First-principles data

With r²SCAN on HSE06 geometries, we obtain for In on Hf's site next to interstitial H in monoclinic HfO2 (space group P21/c) (charge -1, spin 1/2, about C1 symmetry, nucleus: Hf with 7 O at 2.05 to 2.23 Å, 3.35 Å from the atom with the most spin) (remark: hardly checked against measurements for such a metal; this charge is never the stable one; the orbital term is left out, and may be large; the isotropic part lacks core polarization) an isotropic component of the ¹⁷⁷Hf hyperfine tensor of 13.2 MHz and a ¹⁷⁷Hf anisotropic hyperfine parameter b (A∥ = a + 2b) of -0.89 MHz.
Calculations on a pair made of Hf-site La and interstitial H in tetragonal HfSiO4 (space group I41/amd) (charge +1, spin 1/2, about C1 symmetry, nucleus: Hf with 8 O at 2.03 to 2.30 Å, 2.08 Å from the atom with the most spin) with DD-PBE0 on HSE06 geometries (remark: the defect's images may have set the spin's place; the isotropic part lacks core polarization) yield an isotropic component of the ¹⁷⁷Hf hyperfine tensor of -18.2 MHz and a ¹⁷⁷Hf anisotropic hyperfine parameter b (A∥ = a + 2b) of -0.62 MHz.
With DD-PBE0 on HSE06 geometries, we obtain for a pair made of O-site N and Hf-site Ta in HfZrO4 (space group Pc) (polar orthorhombic phase, Hf and Zr in alternate (001) planes, charge -1, spin 1/2, on the O site with 2 Hf and 2 Zr at a mean 2.19 Å, about C1 symmetry, nucleus: Hf with 7 O at 2.03 to 2.29 Å, 3.82 Å from the atom with the most spin) (remark: hardly checked against measurements for such a metal; the isotropic part lacks core polarization) an isotropic component of the ¹⁷⁷Hf hyperfine tensor of 2.97 MHz and a ¹⁷⁷Hf anisotropic hyperfine parameter b (A∥ = a + 2b) of 0.46 MHz.